Within HSE06, an In atom (bonded to 5 O at 2.04 to 2.43 Å; 3.5 Å from the defect's centre; 0.5 Å into the amorphous InGaZnO4 from the interface) at an O vacancy with added S (charge +6; 0.9 Å into the amorphous InGaZnO4 from the interface) in a stack of amorphous Al2O3 film on amorphous InGaZnO4 (remark: one small model of the interface; includes a wider rearrangement of the stack; an unsure alignment; atoms move off their sites) is found to have an In IAO charge (ground state) of 1.26 e. An In atom (bonded to 4 O at 2.08 to 2.16 Å and 1 N at 2.19 Å; bonded to the added N; 6.4 Å into the amorphous In3GaZn2O8 from the interface) at an O vacancy with added N (charge +1; 7.0 Å into the amorphous In3GaZn2O8 from the interface) in a stack of amorphous Al2O3 film on amorphous In3GaZn2O8 was studied in HSE06 (remark: one small model of the interface; includes a wider rearrangement of the stack), where its In IAO charge (ground state) equals 1.14 e.